DFT results

formula  symmetry  method  result  experiment
As1 Ca1 Cd1 I1  P6̄m2  PBEsol  crystallographic density D_x 4.388 g/cm³; mean nearest-neighbour (NN) spacing 2.898 Å; unit-cell edge length a 5.019 Å; c-axis length 6.147 Å; I-site bond length averaged over the 5 nearest neighbours 2.968 Å  -
zinc metasilicate ilmenite  -  PBEsol  crystallographic density D_x 5.189 g/cm³; mean nearest-neighbour (NN) spacing 1.823 Å; unit-cell edge length a 4.775 Å; c-axis length 13.76 Å; minimum nearest-neighbour distance for Zn 1.976 Å  density = 5.253 g/cm³ (ilmenite, X-ray density, powder X-ray diffraction), a = 4.746, c = 13.757 Å (ilmenite)
germanium disulphide-II  -  LDA  crystallographic density D_x 3.439 g/cm³; mean nearest-neighbour (NN) spacing 2.218 Å; unit-cell edge length a 5.368 Å; c-axis length 9.166 Å; Ge-site bond length averaged over the 4 nearest neighbours 2.218 Å  a = 5.48, c = 9.14 Å (II); GeS2 (phase not stated): density = 2.942 g/cm³
ordered GeS₀.₂₅Se₀.₇₅  P4/mmm  r2SCAN  crystallographic density D_x 5.394 g/cm³; mean nearest-neighbour (NN) spacing 2.745 Å; unit-cell edge length a 3.937 Å; c-axis length 11.11 Å; Ge-site bond length averaged over the 6 nearest neighbours 2.782 Å  -